When hexagonal Co<sub>2</sub>IrNi in P-6m2, No. 187 is calculated with PET-OMat-S (machine-learned potential), the lowest ω<sub>opt</sub>(Γ) (< 0 if imaginary) is 100.6 cm^-1.
We ran PET-OMat-S (machine-learned potential) on tetragonal CuGeSiTi in P4/nmm, No. 129 and found that its lowest ω<sub>opt</sub>(Γ) (< 0 if imaginary) is 124.9 cm^-1.
We ran PET-OMat-S (machine-learned potential) on monoclinic Ni<sub>5</sub>O<sub>8</sub> in C2/m, No. 12 (remark: not the ground state) and found that its lowest ω<sub>opt</sub>(Γ) (< 0 if imaginary) is 181.2 cm^-1.
When tetragonal Ag<sub>2</sub>I<sub>4</sub>Te in I4/m, No. 87 is calculated with DFT-PBEsol, the lowest ω<sub>opt</sub>(Γ) (< 0 if imaginary) is 34.38 cm^-1, the orientationally averaged electronic relative permittivity ε<sub>r</sub>,∞ is 7.296 and the direction-averaged n(0) is 2.701.
We ran MACE-MPA-0 (machine-learned potential) on monoclinic GeSi<sub>3</sub>TiZr in C2, No. 5 and found that its lowest ω<sub>opt</sub>(Γ) (< 0 if imaginary) is 124.6 cm^-1.
When tetragonal P<sub>4</sub>SY<sub>5</sub> in I4/m, No. 87 is calculated with DFT-PBEsol, the lowest ω<sub>opt</sub>(Γ) (< 0 if imaginary) is 122.7 cm^-1.
We ran MACE-MPA-0 (machine-learned potential) on orthorhombic Ga<sub>2</sub>PtZr in Pnma, No. 62 and found that its lowest ω<sub>opt</sub>(Γ) (< 0 if imaginary) is 61.16 cm^-1.
When monoclinic MgO<sub>6</sub>Sn<sub>4</sub>Zn in Cm, No. 8 is calculated with SevenNet-l3i5+D3(BJ) (machine-learned potential), the lowest ω<sub>opt</sub>(Γ) (< 0 if imaginary) is 51.29 cm^-1.
When trigonal Co<sub>2</sub>La<sub>6</sub>Ni in P-31m, No. 162 is calculated with DFT-PBEsol, the lowest ω<sub>opt</sub>(Γ) (< 0 if imaginary) is 44.83 cm^-1.
When rhombohedral Cr<sub>7</sub>Mo<sub>6</sub> in R-3m, No. 166 is calculated with DFT (r2SCAN), the lowest ω<sub>opt</sub>(Γ) (< 0 if imaginary) is 87.39 cm^-1.
When Ti4CuAl3 in R3m is calculated with EAM (force field), the lowest ω<sub>opt</sub>(Γ) (< 0 if imaginary) is 32.45 cm^-1.
We ran DFT-PBEsol on Zr8N2O3 in C2/m and found that its lowest ω<sub>opt</sub>(Γ) (< 0 if imaginary) is 128.6 cm^-1.
We ran DFT-PBEsol on cubic O<sub>6</sub>Ra<sub>2</sub>TaTl in Fm-3m, No. 225 and found that its lowest ω<sub>opt</sub>(Γ) (< 0 if imaginary) is 48.06 cm^-1.
We ran PET-MAD-S 1.6 (machine-learned potential) on monoclinic CInZr<sub>3</sub> in C2/m, No. 12 and found that its lowest ω<sub>opt</sub>(Γ) (< 0 if imaginary) is 87.35 cm^-1.
When monoclinic ClK<sub>2</sub>N<sub>2</sub> in C2/m, No. 12 is calculated with PET-MAD-S 1.6 (machine-learned potential), the lowest ω<sub>opt</sub>(Γ) (< 0 if imaginary) is 105.8 cm^-1.
When rhombohedral BiMg<sub>3</sub>Y<sub>4</sub> in R-3m, No. 166 is calculated with PET-OMAD-S (machine-learned potential), the lowest ω<sub>opt</sub>(Γ) (< 0 if imaginary) is 66.64 cm^-1.
We ran PET-OMAD-S (machine-learned potential) on hexagonal C<sub>2</sub>GaSTi<sub>4</sub> in P-6m2, No. 187 and found that its lowest ω<sub>opt</sub>(Γ) (< 0 if imaginary) is 103.6 cm^-1.
We ran DFT-PBEsol on Pd4Au4Ag in I4/mmm and found that its lowest ω<sub>opt</sub>(Γ) (< 0 if imaginary) is 82.47 cm^-1.
When orthorhombic Al<sub>6</sub>Fe<sub>5</sub> in Immm, No. 71 is calculated with PET-OMat-S (machine-learned potential), the lowest ω<sub>opt</sub>(Γ) (< 0 if imaginary) is 124.3 cm^-1.
When orthorhombic Al<sub>3</sub>GaInP<sub>5</sub> in Imm2, No. 44 is calculated with MACE-MPA-0+D3(BJ) (machine-learned potential), the lowest ω<sub>opt</sub>(Γ) (< 0 if imaginary) is 64.32 cm^-1.
We ran DFT (r2SCAN) on rhombohedral Fe<sub>4</sub>Mn<sub>2</sub>Ni in R-3m, No. 166 and found that its lowest ω<sub>opt</sub>(Γ) (< 0 if imaginary) is 84.16 cm^-1.
We ran PET-MAD-S 1.6 (machine-learned potential) on monoclinic At<sub>5</sub>Cs<sub>2</sub>Li<sub>3</sub> in C2/m, No. 12 (remark: doubtful: it relaxed to a cell whose proportions differ from the given one's by over 8%) and found that its lowest ω<sub>opt</sub>(Γ) (< 0 if imaginary) is -51.77 cm^-1.
When tetragonal HfO<sub>4</sub>W in I4<sub>1</sub>md, No. 109 is calculated with DFT-PBEsol, the lowest ω<sub>opt</sub>(Γ) (< 0 if imaginary) is 70.02 cm^-1.
When Au5Ag4Zn in P4/mmm is calculated with DFT-PBEsol, the lowest ω<sub>opt</sub>(Γ) (< 0 if imaginary) is 28.91 cm^-1.